Computed values

r2SCAN run on amorphous InGaZnO4 with a low mass density of 5.24 g cm⁻³, Zn atom (neighbours O at 1.93, 1.93, 1.95 and 2.17 Å; nearest metal Ga at 2.85 Å; 2.53 Å from the defect) at interstitial H (charge +1; as a hydroxyl; nearest metals Ga at 2.5 Å, Zn at 2.5 Å, Zn at 2.9 Å, In at 3.1 Å and In at 3.4 Å) (remark: not checked against measurements; a learned potential made the glass; without the cell's charged background, about 0.2 eV higher per unit of positive charge; with the core hole its sign may differ) finished: initial-state Zn 1s binding energy relative to the average for zinc in the defect-free film = 0.39 eV, initial-state Zn 1s core-level shift (CLS) from the same atom's binding energy in the pristine structure = -0.41 eV